At the DFT (r2SCAN) level, a (10-18) slab of Rh5B4 (space group No. 194) shows a surface energy of 2.13 J/m2. At the DFT (r2SCAN) level, a (30-31) slab of δ-WC shows a surface energy of 4.00 J/m2. Experiment gives WC (P-6m2) a mean surface energy of 2.8 J/m². According to DFT (r2SCAN), the (001) surface of PrNi2Si2 (space group I4/mmm) (no spin) has a surface energy of 1.62 J/m2. At the DFT (r2SCAN) level, a (310) slab of Ni2SiO4 (space group No. 227) shows a surface energy of 1.84 J/m2. At the DFT (r2SCAN) level, the (11-20) surface of MgCd7O8 (space group P3m1) shows a surface energy of 0.99 J/m2. According to r2SCAN+rVV10, the (11-20) surface of Zn5Te4Se (space group P3m1) has a surface energy of 0.38 J/m2. At the DFT (r2SCAN) level, a (110) slab of Mg2InAsN4 (space group No. 31) shows a surface energy of 1.49 J/m2. At the DFT (r2SCAN) level, the (110) surface of Zr (space group Fm-3m) shows a surface energy of 1.74 J/m2. As measured, Zr (α (hcp), P63/mmc) has a mean surface energy of 1.9 J/m². At the DFT (r2SCAN) level, the (311) surface of CdIn2S4 (space group Fd-3m) shows a surface energy of 0.54 J/m2. According to r2SCAN+rVV10, the (031) surface of Mg3Ni2Al9 (space group Immm) (no spin) has a surface energy of 1.21 J/m2. At the r2SCAN+rVV10 level, a (211) slab of CsCl-type LaZn (space group No. 221) (remark: perhaps lowered by a distortion) shows a surface energy of 1.06 J/m2. According to DFT (r2SCAN), the (001) surface of Mn4Fe3Al (space group C2/m) has a surface energy of 2.14 J/m2. According to DFT (r2SCAN), a (11-22) slab of BaMgO2 (space group No. 152) has a surface energy of 1.07 J/m2. According to DFT (r2SCAN), a (211) slab of ThMg16Al12 (space group No. 217) has a surface energy of 0.85 J/m2. According to r2SCAN+rVV10, a (331) slab of Li2MgGe (space group No. 216) has a surface energy of 0.90 J/m2. According to r2SCAN+rVV10, the (001) surface of Ba2TiS4 (space group Pnma) has a surface energy of 0.41 J/m2. According to r2SCAN+rVV10, the (041) surface of CaBi2 (space group Cmcm) has a surface energy of 0.64 J/m2. According to DFT (r2SCAN), a (210) slab of Sr3InO (space group No. 221) has a surface energy of 0.71 J/m2. At the DFT (r2SCAN) level, a (101) slab of MgHgTe2 (space group No. 122) shows a surface energy of 0.34 J/m2. According to DFT (r2SCAN), a (311) slab of Hf2TiO6 (space group No. 60) has a surface energy of 1.31 J/m2. At the DFT (r2SCAN) level, a (11-23) slab of Sc3MgAg4 (space group No. 166) shows a surface energy of 1.33 J/m2. According to r2SCAN+rVV10, a (110) slab of Hg3CdTe4 (space group No. 121) has a surface energy of 0.29 J/m2. At the DFT (r2SCAN) level, a (21-31) slab of ScTa2O6 (space group No. 150) shows a surface energy of 1.26 J/m2. At the DFT (r2SCAN) level, the (112) surface of MgGa2SiN4 (space group I-42m) (remark: may be polar) shows a surface energy of 2.77 J/m2.